Calculated properties

CsNdZnTe3 (Cmcm, #63) by r2SCAN -> high-frequency dielectric constant ε∞ (r2SCAN) 5.97